formula & symmetry & system & method & remark & surface energy [J/m²] \\
\hline
LaZnRhGe2 & I-4m2 & (100) surface, 8.3 Å film & r2SCAN meta-GGA & - & 1.25 \\
L12 VPt3(311) & - & 7.0 Å film & DFT (PBEsol) & - & 2.40 \\
Ti4AlC2S(11-20) & P-6m2 & 7.8 Å film & GAM & doubtful: it includes the strain energy of another functional's geometry & 2.26 \\
SrHfIr2Al(100) & I-4m2 & 4.2 Å film & SevenNet-0 (machine-learned potential) & - & 1.07 \\